Calculated properties

According to transition-state theory on optB88-vdW//r2SCAN+rVV10, the reaction [C5H7O2]* + RuCp2 → C5H5* + [C5H7O2]Ru(C5H5) (RuCp2 = bis(cyclopentadienyl)ruthenium) at a full inhibitor layer of acetylacetone (enol) (bound by Hacac + NH2* → C5H7O2* + NH3; 3.4 per nm²), less one molecule per cell, on amorphous Si3N4 with 4.3 NH2 and 4.3 NH per nm² (1.16 nm² cell, gas at 10 Pa) (remark: not checked against measurements; from a constrained structure, not a true saddle; its edge-sharing tetrahedra may be unusually reactive; one patch of a glass that a learned potential made; the final products' energy is unknown; the slab has a lower form; with estimated vibrations) has a lg(r_net / s⁻¹) per site, competing pathways excluded, T = 150 °C of -56.3, a lg(r_net / s⁻¹) per site, competing pathways excluded, T = 250 °C of -45.7 and a lg(r_net / s⁻¹) per site, competing pathways excluded, T = 350 °C of -38.4.
According to transition-state theory on ωB97M-V//r2SCAN+rVV10, the reaction O-H* + Ru(EtCp)(dmpd) → O-Ru(dmpd)* + EtCpH (Ru(EtCp)(dmpd) = (2,4-dimethylpentadienyl)(ethylcyclopentadienyl)ruthenium) on methylated amorphous SiO2 (a model of SiOCH), with 2.8 Si-CH3 and 1.4 OH per nm² (1.45 nm² cell, gas at 10 Pa) (remark: r2SCAN+rVV10 missed its lab check on sticking probabilities; one patch of a glass that a learned potential made; the product can fall back, so it assumes a further step that takes 1 s; the slab may have a lower form; with estimated vibrations) has a lg(r_net / s⁻¹) per site, competing pathways excluded, T = 150 °C of -20.3, a lg(r_net / s⁻¹) per site, competing pathways excluded, T = 250 °C of -18.5, a lg(r_net / s⁻¹) per site, competing pathways excluded, T = 350 °C of -15.6 and a lg(r_net / s⁻¹) per site, competing pathways excluded, T = 450 °C of -13.4.
According to transition-state theory on rev-vdW-DF2//r2SCAN+rVV10, the reaction Ru(PhEt)(Et-chd) → Ru(PhEt)* + Et-chd* (Ru(PhEt)(Et-chd) = (1-ethyl-1,4-cyclohexadiene)(ethylbenzene)ruthenium) at a full inhibitor layer of acetic acid (bound by AcOH → C2H3O2* + ½ H2; 7.6 per nm²) on bare Ru(0001) slab (A = 1.57 nm², P = 10 Pa) (remark: not checked against measurements; a structure isn't fully relaxed; a surface atom is drawn up, over an unknown barrier; from a constrained structure, not a true saddle; its electronic state is in doubt; the final products' energy is unknown; with estimated vibrations) has a lg(r_net / s⁻¹) per site, competing pathways excluded, T = 150 °C of -71.9, a lg(r_net / s⁻¹) per site, competing pathways excluded, T = 250 °C of -58.3 and a lg(r_net / s⁻¹) per site, competing pathways excluded, T = 350 °C of -48.9.
At the transition-state theory on optB88-vdW//r2SCAN+rVV10 level, the reaction O-H* + HfCl4 → O-HfCl3* + HCl at a full inhibitor layer of butylamine (bound by BuNH2 + OH* → C4H10N* + H2O; 4.2 per nm²) on amorphous HfO2 with 6.7 OH per nm² (1.19 nm² cell, gas at 10 Pa) (remark: not checked against measurements; from a constrained structure, not a true saddle; one patch of a glass that a learned potential made; the top may be a constrained point on the way into the layer; with estimated vibrations) shows a lg(r_net / s⁻¹) per site, competing pathways excluded, T = 150 °C of 1.1, a lg(r_net / s⁻¹) per site, competing pathways excluded, T = 250 °C of 0.6 and a lg(r_net / s⁻¹) per site, competing pathways excluded, T = 350 °C of 0.3.
According to transition-state theory on optB88-vdW//r2SCAN+rVV10, the reaction [C2H5O]* + Ru(EtCp)2 → EtCp* + [C2H5O]Ru(EtCp) (Ru(EtCp)2 = bis(ethylcyclopentadienyl)ruthenium) at a full inhibitor layer of ethanol (bound by EtOH → C2H5O* + ½ H2; 6.7 per nm²) on bare W(110) slab (A = 1.48 nm², P = 10 Pa) (remark: not checked against measurements; an inhibitor lifts off the surface, over an unknown barrier; from a constrained structure, not a true saddle; the final products' energy is unknown; with estimated vibrations) has a lg(r_net / s⁻¹) per site, competing pathways excluded, T = 150 °C of -53.1, a lg(r_net / s⁻¹) per site, competing pathways excluded, T = 250 °C of -43.3 and a lg(r_net / s⁻¹) per site, competing pathways excluded, T = 350 °C of -36.6.
According to transition-state theory on r2SCAN+rVV10, the reaction O-H* + Ru(PhEt)(Et-chd) → O-Ru(PhEt)(Et-chd·H)* (Ru(PhEt)(Et-chd) = (1-ethyl-1,4-cyclohexadiene)(ethylbenzene)ruthenium) on amorphous Al2O3 film surface with an areal OH density of 7.2/nm² (A = 1.11 nm², P = 10 Pa) (remark: this method missed its lab check on sticking probabilities; a lower path may exist; crowded by its periodic images; one patch of a glass that a learned potential made; the product can fall back, so it assumes a further step that takes 1 s; the slab has a lower form) has a lg(r_net / s⁻¹) per site, competing pathways excluded, T = 150 °C of -13.4, a lg(r_net / s⁻¹) per site, competing pathways excluded, T = 250 °C of -13.9, a lg(r_net / s⁻¹) per site, competing pathways excluded, T = 350 °C of -14.3 and a lg(r_net / s⁻¹) per site, competing pathways excluded, T = 450 °C of -14.6.